Calculated properties

When a substitutional Hf impurity at the Si site (HfSi) in zinc-blende GeSi is calculated with DFT-r2SCAN, the shortest Hf–Ge separation, defect charge +1 is 2.59 Å, the Hf off-site displacement, q = +1 is 1.99 Å, the shortest Hf–Ge separation, defect charge 0 is 2.52 Å and the Hf off-site displacement, q = 0 is 0.92 Å. We ran LAK on r²SCAN geometries on a Zn atom (neighbours O at 1.93, 1.95, 1.99 and 2.03 Å; nearest metal Zn at 2.75 Å; 4.84 Å from the defect) at an O vacancy (charge +1; the missing O was bonded to 4 Zn; nearest metals Zn at 1.9 Å, Zn at 2.0 Å, Zn at 2.8 Å, Zn at 2.9 Å and Zn at 3.2 Å) in non-crystalline In–Ga–Zn oxide with [In]:[Ga]:[Zn] = 1:3:6 (remark: not checked against measurements; a learned potential made the glass; the isotropic part lacks core polarization; this form is never the stable one in HSE06) and found that its ⁶⁷Zn Fermi contact coupling constant is 9.5 MHz, its ⁶⁷Zn hyperfine coupling Axx (smallest-magnitude principal value) is 8.9 MHz, its ⁶⁷Zn HFC tensor principal value of intermediate magnitude is 9.0 MHz and its largest-magnitude principal value of the ⁶⁷Zn hyperfine tensor is 10.5 MHz. When a substitutional Si impurity at the Hf site paired with a substitutional F impurity at the O site (SiHf–FO) in monoclinic HfO2 (P21/c) (lowest-energy configuration for each charge state) is calculated with DFT-r2SCAN (remark: its two charges lie on unlike sites or axes; not checked against measurements), the (0/-1) charge transition level above the VBM is 4.09 eV, the d(ET − EV)/dp, 0/-1 level is 49 meV/GPa and the d[EC − ε(0/-1)]/dP is -44 meV/GPa. When an In atom (bonded to 5 O; 3.46 Å from the defect) at an O vacancy holding one H (charge -1; as H on metal; the missing O was bonded to 1 In, 1 Ga and 1 Zn; nearest metals In at 1.6 Å, Ga at 1.7 Å, Zn at 2.5 Å, Zn at 2.7 Å and Ga at 3.7 Å) in amorphous InGaZnO4 is calculated with DFT-r2SCAN (remark: such values missed their lab check, which had only other elements; a learned potential made the glass; metals trap two of the electrons, and in HSE06 such forms are almost never as stable as charge +1), the ¹¹⁵In quadrupolar coupling constant C_Q is 194 MHz and the quadrupolar asymmetry is 0.62. We ran r²SCAN+rVV10 on the reaction Hf(NMe2)4 → C8H23HfN4* + H* (by C-H scission; Hf(NMe2)4 = tetrakis(dimethylamido)hafnium) at a full inhibitor layer of 3-hexyne (bound by hexyne → C6H9* + ½ H2; 3.4 per nm²), less one molecule per cell, on bare cobalt(0001) (A = 1.47 nm² per cell) (remark: not checked against measurements) and found that its apparent barrier (transition state vs. separated reactants) is 0.16 eV, its activation barrier from the adsorbed state is 1.04 eV and its adsorbed-product state energy with respect to the isolated reactants is -0.55 eV. When Al-doped polar orthorhombic (Pca2_1) Hf0.5Zr0.5O2 with Al on 6.25% of cation sites, compensating vacancies on 1.56% and uncompensated vacancies on 1.56% of the O sites (fully relaxed (zero stress), one Hf15Zr15Al2O62 SQS realization, single ferroelectric domain, Voigt axes 1 ∥ long lattice vector and 3 ∥ P counted from fluorite) is calculated with DFT-r2SCAN (remark: not checked against measurements), the C11 is 319 GPa, the C22 is 382 GPa, the C33 is 385 GPa, the C23 is 129 GPa, the C13 is 94 GPa and the C12 is 125 GPa. We ran DFT-r2SCAN on a Ga atom (bonded to 4 O; 3.53 Å from the defect) at interstitial H (charge -1; as H on metal; nearest metals Zn at 1.7 Å, Zn at 1.8 Å, Ga at 2.2 Å, Zn at 2.9 Å and Zn at 3.1 Å) in non-crystalline In–Ga–Zn oxide with [In]:[Ga]:[Zn] = 1:1:2 (remark: not checked against measurements; a learned potential made the glass; usually not the lowest form at this charge; includes a lasting rearrangement of the glass; without the cell's charged background, about 0.2 eV higher per unit of positive charge; with the core hole its sign may differ) and found that its initial-state Ga 1s binding energy relative to the average for gallium in the defect-free film is -0.38 eV and its change in the atom's initial-state Ga 1s binding energy on introducing the defect is 0.04 eV. We ran binary-encounter-Bethe (BEB) theory on Hartree-Fock orbitals with an ωB97M-V threshold on gaseous Hf(NHMe)(OMe)3 (name: trimethoxo(methylamido)hafnium) (remark: not checked against measurements; Hartree-Fock's electronic state may differ from DFT's) and found that its electron-impact TICS at 10 eV is 0.325 Å², its electron-impact TICS at 12 eV is 0.771 Å², its electron-impact TICS at 15 eV is 2.56 Å², its electron-impact TICS at 20 eV is 6.79 Å², its electron-impact TICS at 30 eV is 13.7 Å² and its electron-impact TICS at 50 eV is 19.9 Å². When [Al(C2F3O2)(H2O)5]²⁺ in aqueous solution (octahedral, singlet, ligand bound by 1 carboxyl O; ligand, in any protonation state: trifluoroacetate) is calculated with B3LYP-D4/C-PCM with no outer waters, the highest normal-mode frequency (harmonic) is 3804 1/cm. We ran RPBE//r²SCAN+rVV10 on the reaction AlMe2* → AlMe* + Me* (further dissociation; following AlMe3 → AlMe2* + Me*; the grafted Al is bonded to three Ru of the surface) on bare Ru(0001) (1.01 nm² cell) (remark: not checked against measurements; a ligand had already left the adsorbed group, unlike in the equation; the starting fragment isn't quite the equation's; the surface rearranged as it relaxed) and found that its reaction energy for forming the product at the most favourable site found is 0.89 eV. When H interstitial near the amorphous SiO2/amorphous InGaZnO4 interface (depth of 1.9 Å in amorphous InGaZnO4 from interface 2, 1 O neighbor(s) in charge state +1, 1 Zn neighbor(s) in charge state -1, EF = E_VBM of a-InGaZnO4, referenced to molecular H2) is calculated with HISS (remark: one site in one model; the H stays a proton, with its electrons on the stack's own atoms; not checked against measurements), the formation energy, charge state 0 is 1.22 eV. We ran DD-PBE0 on HSE06 geometries on a substitutional Zn atom paired with a substitutional N atom (ZnSi–NSi) in diamond cubic Si (charge 0, spin 1/2, about Cs symmetry, nucleus: Si with 4 Si at 2.36 to 2.38 Å, 3.86 Å from the atom with the most spin, mean of 2 alike) (remark: the isotropic part lacks core polarization) and found that its Fermi-contact hyperfine coupling a for silicon-29 is -9.71 MHz and its ²⁹Si dipolar hyperfine coupling T (A∥ = a_iso + 2T) is -4.18 MHz. We ran DD-r²SCAN + one-dimensional multiphonon theory with HSE06 coupling on a substitutional Si impurity at the Zr site (SiZr) in baddeleyite (ZrO2) (net magnetization 0 μB (q = 0), 1 μB (q = -1), metastable geometry for q = -1) (remark: from an extrapolated curve; near or past the s-wave limit, so it only shows fast capture; such values missed their lab check badly, and real capture can be far faster) and found that its σn(T = 300 K) for direct multiphonon capture of an electron at a defect of charge 0 is 3.2e-14 cm². When an O atom (bonded to 4 Zn at 1.95 to 2.07 Å) in Ga-Zn-O in the amorphous phase (Ga:Zn at. ratio 1:5) (melt-quench model no. 1, without defects) is calculated with HSE06 on r²SCAN geometries (remark: such values missed their lab check; a learned potential made the glass), the electric quadrupole coupling constant C_Q of the O-17 nucleus is -1.73 MHz. We ran r²SCAN + SOC on the Ba-Au-Sn compound BaAuSn3 (I4mm) (r2SCAN-relaxed structure) and found that its average Fermi velocity is 10.4 ×10⁵ m/s. We ran rev-vdW-DF2 on WOF3 adsorbed on Si-terminated t-WSi2(112) (remark: this method missed its lab check on binding energies; some starts fell apart, so it may be short-lived) and found that its harmonic Gibbs free energy of adsorption at 10 Pa and 200 °C is -1.84 eV, its harmonic Gibbs free energy of adsorption at 10 Pa and 300 °C is -1.53 eV and its harmonic Gibbs free energy of adsorption at 10 Pa and 400 °C is -1.23 eV. We ran transition-state theory on optB88-vdW//r²SCAN+rVV10 on tetrakis(dimethylamido)hafnium adsorbed on a full inhibitor layer of butanoic acid (bound by nPrCOOH + OH* → C4H7O2* + H2O; 3.4 per nm²) on a-SiO2 (4.1 OH/nm²) (1.45 nm² supercell, gas pressure 10 Pa) (remark: not checked against measurements; one patch of a glass that a learned potential made; the slab has a lower form; with estimated vibrations) and found that its log10 of the equilibrium site occupancy (fraction of sites) by the intact molecule at 250 °C, neglecting reactions is -4.7. We ran PBE0-D3(BJ)/SMD//B3LYP-D4 on the aqueous-phase reaction of H2F3⁻ with Si(SiH3)F2-SiH3 (Si cluster model) that breaks the Si-Si bond (3 extra explicit H2O, [etchant] = 1 M, associative pathway) (remark: this method missed its lab check; rough, as its top isn't a saddle) and found that its Gibbs energy of activation at 25 °C taken as the largest increase from the reactants or any preceding minimum is 72.1 kJ/mol and its log10 of the reaction rate per bond in 1/s from the Eyring equation at 25 °C with 1 M etchant is 0.2. When the gas-phase reaction Zr(NEtMe)(OMe)3 → Zr(NHMe)(OMe)3 + C2H4 is calculated with transition-state theory on PBE0-D3(BJ) (remark: not checked against measurements), the decadic logarithm of k∞ in s⁻¹ at a temperature of 200 °C is -16.4, the decadic logarithm of k∞ in s⁻¹ at a temperature of 300 °C is -11.1 and the decadic logarithm of k∞ in s⁻¹ at a temperature of 400 °C is -7.3. When the reaction Ru(EtCp)2 → C14H17Ru* + H* (by C-H scission; Ru(EtCp)2 = bis(ethylcyclopentadienyl)ruthenium) at a full inhibitor layer of hexanethiol (bound by HexSH → C6H13S* + ½ H2; 6.1 per nm²) on bare copper(111) (1.48 nm² supercell, gas pressure 10 Pa) is calculated with transition-state theory on optB88-vdW//r²SCAN+rVV10 (remark: not checked against measurements; a surface atom is drawn up, over an unknown barrier; from a constrained structure, not a true saddle; with estimated vibrations), the Arrhenius activation energy of the reaction from the adsorbed state at 250 °C is 5.53 eV, the log10 of the first-order rate constant for reaction of the adsorbed species, in s⁻¹, at 250 °C is -39.4 and the base-10 logarithm of the reactive sticking coefficient, 250 °C is -53.2. We ran r²SCAN+rVV10 on an unsupported 14-cation-layer slab model of the (01-12) surface of α-Al2O3 (corundum, R-3c) (bare slab, Miller indices for a 4.8 × 4.8 × 13.0 Å cell) (remark: not checked against measurements; the k-mesh can miss a band edge) and found that its EA (bulk band edge, mean of both faces) is 0.13 eV. We ran HSE06 on r²SCAN+rVV10 geometries on Hf0.5Zr0.5O2 in the polar orthorhombic Pca2_1 structure with La replacing 6.25% and Sc replacing 6.25% of the cations, charge-balanced by vacancies on 3.12% of the O sites (no applied stress, one quasirandom Hf14Zr14La2Sc2O62 supercell, lowest-energy route found for polarity inversion of 32 f.u., path unconstrained) (remark: the polar phase is strongly distorted) and found that its calculated electronic band gap (at the transition state) is 4.79 eV. When the Si self-interstitial (Si_i) in β-Si3N4 (charge +3, spin 1/2, about Cs symmetry, nucleus: N with 3 Si at 1.74 Å, 3.36 Å from the atom with the most spin) is calculated with DD-PBE0 on HSE06 geometries, the isotropic ¹⁴N hfcc is 2.86 MHz, the dipolar hyperfine coupling T of ¹⁴N (A∥ = A_iso + 2T) is 1.80 MHz, the ¹⁴N quadrupole coupling constant e²qQ/h is -2.15 MHz and the spin-up minus spin-down electron count in the atom's Voronoi cell is 0.038 electrons. When the cleavage of the Si–F bond in the SiH2(SiH3)–F cluster model of halogen-etched silicon by OH⁻ in aqueous solution (3 extra explicit H2O, [etchant] = 1 M, associative pathway) is calculated with PBE0-D3(BJ)/SMD//B3LYP-D4 (remark: this method missed its lab check), the ΔGRC relative to isolated reactants (T = 25 °C) is 35.0 kJ/mol, the Gibbs free energy of the intermediate (adduct) relative to the separated reactants at 25 °C is -13.7 kJ/mol, the relative free energy of TS2 at 25 °C (Si-F cleavage, separated reactants taken as zero) is -7.4 kJ/mol and the ΔG of the product complex vs. separated reactants (25 °C) is -32.6 kJ/mol.